First-principles data

| formula | symmetry | theory | result |
|---|---|---|---|
| Zn2CoTa | #99 | r2SCAN | d_NN(Co–Zn) 2.50 Å; d_NN(Ta–Co) 2.63 Å; nearest-neighbour Zn–Zn distance 2.65 Å |
| Rb(UO2)2(C2O4)2(OH)·2H2O | #11 | HSE06 | calculated E_g^dir 4.43 eV; calculated band gap in the presence of spin-orbit coupling 4.11 eV; calculated direct band gap with SOC 4.11 eV |
| Ga3Cu2NiZrSc2 | #38 | r2SCAN | calculated energy gap 0.0 eV |
| BiIn9Mg2 | #123 | r2SCAN | volume 26 Å³/atom |
| FeBa3O4 | #167 | r²SCAN+U | maximum integrated spin magnetization within an atomic sphere 3.17 Bohr magnetons |
| La2IrZn3Ge4 | P-4m2 | r2SCAN | R at λ = 450 nm 53 %; R at λ = 550 nm 58 %; R at λ = 633 nm 60 %; R at λ = 650 nm 60 % |
| Pt3BaP2 | #12 | r2SCAN | d_NN(Pt–P) 2.32 Å; d_NN(Ba–Pt) 3.26 Å |
| PbIn2F4 | I4/mmm | r²SCAN+rVV10 shifted to the HSE06 gap | refractive index at 589 nm (E ⊥ c) 3.07; refractive index at 589 nm for light polarized along c 2.27 |